Simulation summary

| formula | symmetry | case | functional | remark | result |
|---|---|---|---|---|---|
| Sn3Ge3Si | Cm | neutral Sn vacancy (site 4 of 6), 42-atom cell, from the pure elements | SG4 | doubtful: it includes the strain energy of another functional's geometry | formation energy 1.48 eV |
| W4C3 | I4/mmm | P substituting for C (site 2 of 2), 1 in 15 | DFT-HSE06 | - | density of states within about 0.4 eV of the Fermi level 0.333 states/eV per atom |
| Bi2PdCs2 | C2/c, monoclinic | K replacing Cs (K_{Cs}) (18-fold site), 1 in every 12 substituted | DFT-HSE06 | - | substitution energy 0.25 eV |
| Ni7Ir3 | C2/m, monoclinic | (110)-oriented surface, 10.4-Å-thick slab | v2-sregTM | - | density of states within about 0.2 eV of the Fermi level 1.840 states/eV per atom |
| TiCs2Sb2 | Ibam, orthorhombic | neutral Cs self-interstitial (Cs_{i}), 30-atom supercell | r2SCAN+rVV10 | - | net spin moment of the cell 1 μB; largest spin moment on one atom 0.605 μB |
| RuCs2F2I3Br | Fmm2, orthorhombic | - | SevenNet-0 (machine-learned potential) | doubtful: it relaxed to a cell whose proportions differ from the given one's by over 8% | volume 37.4 Å³ per atom |
| Zr2Rh3Si | R-3m | Sn substituting for Si, 1 in 4 | r2SCAN-L | - | density of states within about 0.4 eV of the Fermi level 0.701 states/eV per atom |
| Sn2La2ZnMg | Immm, orthorhombic | - | DFT-HSE06 | - | bulk modulus 55 GPa |
| SnGe2N4 | I-42d | neutral Sn-on-Ge antisite, 28-atom cell | vdW-DF-C09 | - | calculated widest gap near the Fermi level 1.077 eV; calculated gap between filled and empty levels 1.077 eV |
| CdAg2GeSe3Te | Cm, monoclinic | (010)-oriented surface, 16.8-Å-thick slab | DFT-HSE06 | - | calculated smallest direct gap 1.451 eV |
| Ni2YLaGe4 | Amm2, orthorhombic | (110)-oriented surface, 4.4-Å-thick slab | SevenNet-0 (machine-learned potential) | - | surface energy 1.00 J/m² |
| Pt2Hf2S3Se5 | P3m1, trigonal | Zr replacing Hf (Zr_{Hf}) (site 2 of 2), 1 in every 8 substituted | vdW-DF-C09 | doubtful: it includes the strain energy of another functional's geometry | substitution energy -0.07 eV |